Calculated properties

1. [MoO3F(H2O)2]⁻ + H⁺ + e⁻ ⇌ [MoOF(OH)3(H2O)]⁻ couple in water: r2SCAN-D4/SMD//B3LYP-D4 with 12 explicit outer waters (remark: the method's mean absolute error on like measurements is 0.30 V) E⁰ vs. standard hydrogen electrode -0.27 V
2. the aqueous half-reaction [Cu(C2H6O2)(H2O)5]²⁺ + e⁻ ⇌ [Cu(C2H6O2)(H2O)2]⁺ + 3 H2O, ligand, in any protonation state: ethylene glycol: r2SCAN-D4/SMD//B3LYP-D4 with no outer waters and a literature proton hydration energy (remark: the same calculation in ωB97M-V/SMD missed its lab check; the method's mean absolute error on like measurements is 0.26 V) E⁰ vs. standard hydrogen electrode 0.26 V
3. aqueous half-reaction [TiOCl2(OH)2]²⁻ + H2O + H⁺ + e⁻ ⇌ [TiCl2(OH)3(H2O)]²⁻: ωB97M-V/SMD//B3LYP-D4 with no outer waters (remark: this method missed its lab check; the method's mean absolute error on like measurements is 0.49 V) E⁰ vs. standard hydrogen electrode -0.37 V
4. aqueous half-reaction [VOF(H2O)4]⁺ + e⁻ ⇌ [VF(OH)2(H2O)3]: LC-ωPBE-D3(BJ)/SMD//B3LYP-D4 with no outer waters and a literature proton hydration energy (remark: the same calculation in ωB97M-V/SMD missed its lab check; the method's mean absolute error on like measurements is 0.44 V) E⁰ vs. standard hydrogen electrode 0.17 V
5. aqueous half-reaction [TiO2Cl(OH)]²⁻ + H2O + H⁺ + e⁻ ⇌ [TiCl(OH)4]²⁻: LC-ωPBE-D3(BJ)/SMD//B3LYP-D4 with no outer waters (remark: the same calculation in ωB97M-V/SMD missed its lab check; the method's mean absolute error on like measurements is 0.44 V) E⁰ vs. standard hydrogen electrode -0.05 V
6. [TiF2(OH)2(H2O)2](aq) + e⁻ ⇌ [TiF2(OH)2(H2O)2]⁻(aq): r2SCAN-D4/SMD//B3LYP-D4 with 12 explicit outer waters (remark: the method's mean absolute error on like measurements is 0.30 V) E⁰ vs. standard hydrogen electrode -1.05 V
7. aqueous redox couple [VOCl2(OH)(H2O)]⁻/[VCl2(OH)2(H2O)2]⁻, written as [VOCl2(OH)(H2O)]⁻ + H2O + H⁺ + e⁻ ⇌ [VCl2(OH)2(H2O)2]⁻: LC-ωPBE-D3(BJ)/SMD//B3LYP-D4 with no outer waters (remark: the same calculation in ωB97M-V/SMD missed its lab check; the method's mean absolute error on like measurements is 0.44 V) E⁰ vs. standard hydrogen electrode 0.27 V
8. combined e⁻ and H⁺ addition to [MoOCl2(OH)3]²⁻ forming [MoCl2(OH)4]²⁻ in aqueous solution: ωB97M-V/SMD//B3LYP-D4 with no outer waters (remark: this method missed its lab check; the method's mean absolute error on like measurements is 0.49 V) E⁰ vs. standard hydrogen electrode 0.01 V